Simulation summary

When the (11-20) surface of IGZO (InGaZnO4) (R3m) (6.6 Å thin film) is calculated with DFT (PBEsol), the surface energy γ is 1.09 J m⁻². We ran DFT (PBEsol) on the (100) surface of strontium lead hafnium oxide SrPbHf2O6 (I-42m) (5.7 Å thin film) and found that its surface energy γ is 1.06 J m⁻². We ran DFT (PBEsol) on the (001) surface of cesium triiodide (CsI3) (Pnma) (10.5 Å thin film) (remark: doubtful: it includes the strain energy of another functional's geometry) and found that its surface energy γ is 0.11 J m⁻². We ran PET-OMat-S (machine-learned potential) on the (11-20) surface of O3-NaCoO2 (R-3m) (7.2 Å film) and found that its surface energy γ is 1.09 J m⁻². We ran DFT (PBE) on the (0001) surface of rhombohedral bismuth (15.3 Å thin film) (remark: doubtful: it includes the strain energy of another functional's geometry) and found that its surface energy γ is 0.16 J m⁻². In the lab, Bi (phase not stated) shows a mean surface energy of 0.5 J/m² (513 K). When the (11-20) surface of BeCdHgSe3 (P3m1) (8.1 Å film) is calculated with r2SCAN meta-GGA, the surface energy γ is 0.16 J m⁻². When the (100) surface of Pd2GeSi (Pmma) (7.3 Å film) is calculated with PET-OMat-S (machine-learned potential), the surface energy γ is 0.57 J m⁻². When the (111) surface of GdPt3 intermetallic (Pm-3m) (11.8 Å thin film) is calculated with DFT (PBEsol), the surface energy γ is 1.76 J m⁻². We ran PET-OMat-S (machine-learned potential) on the (100) surface of Pt2Mo-type VNi2 (Immm) (3.7 Å film) and found that its surface energy γ is 2.60 J m⁻². When the (100) surface of Fe3PtNi2 (C2/m) (7.7 Å film) is calculated with EAM (force field), the surface energy γ is 2.14 J m⁻². When the (001) surface of β-tin Si (I41/amd) (4.6 Å film) is calculated with DFT (PBEsol), the surface energy γ is 1.11 J m⁻². Measurements on Si (Fd-3m) find a surface energy of 1.23 J/m² ({111} implied). When the (100) surface of titanium monosilicide (TiSi) (Cmmm) (9.0 Å thin film) is calculated with DFT-LDA, the surface energy γ is 1.88 J m⁻². We ran DFT-LDA on the (001) surface of monoclinic HfO2 (P21/c) (5.3 Å film) (remark: doubtful: it includes the strain energy of another functional's geometry) and found that its surface energy γ is 1.90 J m⁻². We ran DFT (PBEsol) on the (110) surface of ordered Hf0.5Ti0.5Si2 (F222) (8.4 Å thin film) and found that its surface energy γ is 2.39 J m⁻². We ran PET-MAD-S 1.6 (machine-learned potential) on the (110) surface of cubic K3Sb (Fm-3m) (11.9 Å film) and found that its surface energy γ is 0.27 J m⁻². We ran PBE+D3 on the (0001) surface of beta-Ge3N4 (P63/m) (7.7 Å film) (remark: doubtful: it includes the strain energy of another functional's geometry) and found that its surface energy γ is 2.14 J m⁻². When the (001) surface of orthorhombic manganese phosphide (5.9 Å thin film) is calculated with DFT (PBEsol) (remark: doubtful: it includes the strain energy of another functional's geometry), the surface energy γ is 2.39 J m⁻². We ran SevenNet-l3i5+D3(BJ) (machine-learned potential) on the (110) surface of rutile TiO2 (P42/mnm) (9.7 Å film) and found that its surface energy γ is 1.10 J m⁻². In experiments on TiO2 (rutile, P42/mnm), the mean surface energy is 2.2 J/m² (anhydrous surface). We ran DFT (PBE) on the (0001) surface of ilmenite-type magnesium metastannate (19.0 Å thin film) and found that its surface energy γ is 0.83 J m⁻². When the (11-20) surface of TlInP2 (R3m) (8.5 Å film) is calculated with DFT (PBE), the surface energy γ is 0.47 J m⁻². When the (0001) surface of Re2Cr intermetallic (P-3m1) (6.6 Å thin film) is calculated with DFT (PBEsol) (remark: doubtful: it includes the strain energy of another functional's geometry), the surface energy γ is 2.57 J m⁻². We ran DFT (PBEsol) on the (110) surface of zinc chloride (ZnCl2) (I-42d) (9.7 Å thin film) and found that its surface energy γ is 0.27 J m⁻². When the (10-10) surface of cobalt aluminide (CoAl) (R-3m) (3.9 Å thin film) is calculated with PET-OMat-S (machine-learned potential), the surface energy γ is 1.69 J m⁻². We ran DFT (PBEsol) on the (0001) surface of α-quartz silica (P3_121) (5.5 Å thin film) and found that its surface energy γ is 2.37 J m⁻². In experiments on SiO2 (quartz, P3121), the mean surface energy is 0.78 J/m² (powder).